Calculated properties

| Crystal | Space group | Case | Method | Remark | Result |
|---|---|---|---|---|---|
| InGaZnO4 | - | recoiling O atom, layered, Ga/Zn-ordered structure, axes b < a < c, bonded to 2 Ga and 2 Zn, 182-atom cell at 0 K, kicked along [0.73 1 0.09], 38° from pointing at a bonded neighbour, on a line that passes 0.5 Å from the O atom 3.2 Å ahead, one trajectory after a recoil of 15.7 eV | PBEsol on r2SCAN geometries | not checked against measurements | energy stored in the relaxed damage 5.12 eV |
| SiO2(101) (α-cristobalite, 4.9 single silanols/nm²) | - | reaction O-AlEt2* + H2O2 → O-AlEt(OOH)* + C2H6 (co-reactant's ligand exchange; following O-H* + AlEt3 → O-AlEt2* + C2H6; the grafted Al is bonded to one O and one OH of the surface), cell area 1.63 nm² | HSE06-D3(BJ)//r2SCAN+rVV10 | not checked against measurements | reaction energy (from the separated reactants to the separated products) -1.34 eV; reaction energy (from the separated reactants to the separated products, at the best site found) -1.75 eV; reaction energy (from the separated reactants to the adsorbed products, before desorption) -1.28 eV |
| tetragonal ordered In0.5Al0.5P | P-4m2, tetragonal | C_i defect | HSE06 | - | distance from the C atom to its nearest neighbour, P (charge +2) 1.75 Å; distance from the C atom to its nearest neighbour, P (charge +1) 1.78 Å; distance from the C atom to its nearest neighbour, P (charge 0) 1.70 Å; distance from the C atom to its nearest neighbour, P (charge -1) 1.77 Å |
| (2×1)-O on Mo(110), 0.5 ML, threefold hollow adsorption | - | gain peak (mostly the scissor of NH2 bonded to Mo and N) in the infrared difference spectrum (after less before, reacting groups only, field normal to the surface, 20 cm-1 line width) of the step N2H4 → NHNH2* + H* (N2H4 dissociates at a bond to H), 1.1 nm² surface cell | r2SCAN+rVV10 | such values missed their lab check in r2SCAN+rVV10; the product may have lower forms | harmonic wavenumber 1607 cm-1 |